DFT results

Calculations on hydroxylated monoclinic HfO2(-111), with 2.3 terminal OH and 2.3 bridging OH per nm², after replacing 1.5 OH per nm² by F (1.31 nm² cell) with r2SCAN+rVV10 yield an E$_{HOMO}$ of the slab (vs. vacuum level) of -7.12 eV and a slab E$_{C}$ relative to the vacuum level of -2.30 eV.
Calculations on interstitial Mo in zinc-blende ZnSe [F-43m] with HSE06 (remark: a lower state may be missing; this method missed its lab check on levels) yield a zero-phonon line (ZPL) for hole capture at q = +1 of 1.36 eV, a lattice relaxation energy for hole capture by the +1 charge state of 0.29 eV, an average phonon energy for hole capture in charge state +1 of 24 meV, a lower bound on the HR factor for hole capture at charge +1 of 11.9, a crossing-point barrier for nonradiative multiphonon hole capture by the center in charge state +1 of 1.00 eV and an emission maximum assuming radiative hole capture by a center of charge +1 of 1.07 eV.
With RPBE//rev-vdW-DF2, we obtain for AlH(N(CH3)3) adsorbed on Al/Ir-terminated IrAl(110) (remark: the same calculation in rev-vdW-DF2 missed its lab check; a bond is so stretched that an adsorbate may be little more than its pieces) a formation energy (reference phases: Al(s), CH$_{4}$(g), NH$_{3}$(g), H$_{2}$(g)) of 1.33 eV.
Calculations on two H sitting in one O vacancy of amorphous Ga-Zn oxide having Ga:Zn = 1:5 (7 potential electron traps sampled, Fermi level at the conduction band bottom) with r2SCAN (remark: a learned potential made the glass; not checked against measurements) yield a proportion of sites with a stable charge of +2 of 71 % and a proportion of sites with a stable charge of 0 of 29 %.
Calculations on gaseous Pt(OAc)2⁻ (doublet, anion of: bis(acetato)platinum) with ωB97X-D3(BJ) yield a shortest Pt–O bond length (central atom to ligand) of 2.056 Å, a max. central atom-ligand distance d(Pt-O) of 2.781 Å, a smallest O–Pt–O valence angle of 52 deg and a maximum O-Pt-O angle of 180 deg.
Calculations on the reaction Ru(EtCp)2 → Ru(EtCp)* + EtCp* (Ru(EtCp)2 = bis(ethylcyclopentadienyl)ruthenium) at a full inhibitor layer of butylphosphonic acid (bound by BuPO3H2 → PC4H10O3* + ½ H2; 5.4 per nm²) on bare W(110) (1.48 nm² cell, gas at 10 Pa) with transition-state theory on r2SCAN+rVV10 (remark: not checked against measurements; a surface atom is drawn up, over an unknown barrier; from a constrained structure, not a true saddle; its electronic state is in doubt; with estimated vibrations) yield a log10 of the first-order pre-exponential factor for reaction of the adsorbed species in s⁻¹ at 250 °C of 12.6 and a base-10 logarithm of the unimolecular rate constant from the adsorbed state in s⁻¹ at 250 °C of -80.0.
With B2GP-PLYP-D3(BJ)//ωB97X-D3(BJ), we obtain for gaseous Si(vinyl)Cl2 (name: dichloro(vinyl)silicon) (remark: not checked against measurements) a VIE of 8.23 eV, an adiabatic ionization energy of 7.05 eV, an EA (vertical) of 1.35 eV, an adiabatic EA of 2.24 eV and an anion VDE of 3.08 eV.
With LAK ΔSCF on r2SCAN geometries, we obtain for a Ti atom (bonded to 2 O at 1.95 to 2.23 Å and 4 N at 1.97 to 2.19 Å; 3.1 Å from the defect's centre; in the electrode's outer plane) at Al on N's site (2.0 Å into the monoclinic ZrO2(010) from the electrode's outer plane) in a stack of monoclinic ZrO2(010) between TiN(001) electrodes with 5.5 more O per nm² (remark: atoms' shifts narrowly missed their lab check; one small model of the interface; includes a wider rearrangement of the stack; atoms move off their sites) a XPS binding-energy shift of Ti 2p from the same atom's defect-free value of -0.51 eV.